{"formula": "amorphous InGaZnO4 with a low mass density of 5.53 g cm⁻³", "case": "Zn atom (bonded to 4 O; 3.83 Å from the defect) at interstitial H (charge -1; as a hydroxyl; nearest metals Ga at 2.4 Å, Zn at 2.5 Å, In at 3.1 Å, Ga at 3.4 Å and Zn at 3.6 Å)", "xc": "DFT (r2SCAN)", "remark": "not checked against measurements; a learned potential made the glass; metals trap two of the electrons, and in HSE06 such forms are almost never as stable as charge +1; includes a lasting rearrangement of the glass; without the cell's charged background, about 0.2 eV higher per unit of positive charge; with the core hole its sign may differ", "Zn 1s binding energy shift in the initial-state approximation, relative to the Zn mean in the pristine film [eV]": -0.19, "initial-state ΔBE(Zn 1s) vs. the same atom without the defect [eV]": -0.11}